## CuGaTe<sub>2</sub> [I4/mcm]
TPSS results
DOS within ~0.2 eV of E<sub>F</sub>: 0.235 states/eV per atom

## W<sub>2</sub>Co<sub>3</sub>PtNi<sub>2</sub> [Pmm2], -1.5% strain applied along the [001] axis
N12 results
DOS within ~0.2 eV of E<sub>F</sub>: 0.809 states/eV per atom
strain energy: 2.297 meV/atom
σ<sub>uniaxial</sub> (tensile > 0): -3.850 GPa